Computed values

Calculations on platinum palladium silicide (PtPdSi2) (space group Pmn21) ((001)-plane biaxial strain: -3%) with DFT (LDA) yield a largest Pd–ligand distance in the first coordination shell of 2.894 Å and an out-of-plane strain normal to (001) of 3.230 %.

With DFT-PBEsol, we obtain for Ta2NbC3 (space group Immm) (-2.4% uniaxial strain along [100]) a density of states within about 0.2 eV of the Fermi energy of 0.310 states/eV per atom, a strain-induced change in total energy of 10.49 meV/atom and a tension-positive uniaxial stress of -12.83 GPa.

Calculations on GST124 (space group R-3m) ((0001)-plane biaxial strain: +0.5%) with MACE-MPA-0 (machine-learned potential) yield a strain-induced change in total energy of 0.201 meV/atom and a mean in-plane normal stress in the tension-positive convention of 0.192 GPa.

With DFT-PBE, we obtain for platinum nickel aluminum arsenide (PtNiAlAs) (space group Pmn21) (+1.5% biaxial (001) strain at constant perpendicular cell length) a nearest-neighbor distance averaged over all atoms of 2.475 Å, a shortest As–X distance (X in the first shell) of 2.440 Å and a largest As–ligand distance in the first coordination shell of 2.932 Å.

Calculations on HfVCN (space group R3m) (+2% [1-100] uniaxial strain) with DFT-PBEsol yield an average volume per atom of 10.3 Å³/atom.

With PBEsol+D3(BJ), we obtain for CuSbF2Br2 (space group Pmn21) a calculated smallest valence-to-conduction band gap at the same k-point of 0.914 eV.

Calculations on RuNiSi4 (space group P4/mmm) with DFT-PBEsol yield a volumetric mass density of 5.429 g/cm3, a nearest-neighbor distance averaged over all atoms of 2.354 Å, an a-axis lattice constant of 3.840 Å, a c of 5.643 Å and a mean Ni-site bond distance (CN = 8) of 2.339 Å.

With DFT-PBEsol, we obtain for barium strontium niobium oxide (BaSr2Nb3O9) (space group P-3m1) a ΔE_f of -2.99 eV atom⁻¹.